{"formula": "CoAl on c-BN(110)", "xc": "r2SCAN with HSE06 band edges", "remark": "this method failed its lab check", "barrier height Φ_Bn [eV]": 2.71, "barrier height Φ_Bp [eV]": 3.07}
{"formula": "zinc tin arsenide (110) (I-42d)/cadmium tin phosphide (110) (I-42d)", "xc": "r2SCAN+rVV10", "work of separation per unit interface area [J/m2]": 1.64, "closest atomic contact across the interface [Å]": 2.37, "interface dipole potential step [eV]": -0.04}
{"formula": "I-42d CuInTe2(110) on F-43m AlSb(110)", "xc": "HSE06", "remark": "this method missed its lab check", "conduction band offset (CuInTe2 relative to AlSb) [eV]": -0.71}
{"formula": "Cu(001) on LaOBr(001) (matlockite structure)", "xc": "r2SCAN+rVV10 with HSE06 band edges", "barrier height Φ_Bn [eV]": 1.25}
{"formula": "HfMo2(100) (Fd-3m)/zirconium disilicide (010) (Cmcm)", "xc": "r2SCAN+rVV10", "work of separation per unit area [J/m2]": 5.17, "minimum distance across the interface d_min [Å]": 2.43, "contact potential V_c [eV]": -1.60}
{"formula": "titanium diselenide/1L tin selenide junction", "xc": "r2SCAN+rVV10", "unrelaxed interfacial cleavage energy [J/m2]": 0.393, "monolayer–substrate separation [Å]": 3.099, "work function Φ of the contact [eV]": 5.516, "vacuum level change (sheet-covered minus bare surface) [eV]": -0.665}
{"formula": "Co2MnGa(100) (Fm-3m)/magnesium sulfide (100) (Fm-3m)", "xc": "r2SCAN+rVV10", "minimum distance across the interface d_min [Å]": 2.35, "interface dipole barrier [eV]": 1.70}
{"formula": "Pbam PbZrO3(011) on P212121 BaGeO3(001)", "xc": "r2SCAN+rVV10 with HSE06 band edges", "valence band offset (PbZrO3 relative to BaGeO3) [eV]": 1.10, "conduction band offset (PbZrO3 relative to BaGeO3) [eV]": -0.87}
{"formula": "crystalline Hf3MoN4 on an a-Al2O3 substrate, interfacial oxygen 7 nm⁻²", "xc": "r²SCAN", "remark": "a learned potential made the glass", "work function of the separated electrode [eV]": 5.338}
{"formula": "GaTe on HfSSe", "xc": "HSE06 with r2SCAN's spin-orbit shift", "calculated band gap of HfSSe [eV]": 1.411, "calculated band gap of GaTe [eV]": 2.105}
{"formula": "Ba3Rh on an a-HfSiO4 substrate", "xc": "r2SCAN with HSE06 band edges", "remark": "a learned potential made the glass; doubtful", "barrier height Φ_Bp [eV]": 5.094}
{"formula": "Ta3B4 on Ge(001)", "xc": "r²SCAN", "interface energy [J/m2]": 1.83}